Simulation summary

We ran DD-PBE0 on HSE06 geometries on Mg on In's site next to Mg on In's site in bixbyite In2O3 [Ia-3] (charge -1, spin 1/2, on the In site with 6 O at a mean 2.18 Å and the In site with 6 O at a mean 2.19 Å, about C1 symmetry, nucleus: In with 5 O at 2.11 to 2.20 Å, 2.56 Å from the atom with the most spin) (remark: this charge is never the stable one) and found that its quadrupolar coupling constant CQ of ¹¹⁵In is 126 MHz and its local spin population from Voronoi analysis is -0.003 electrons.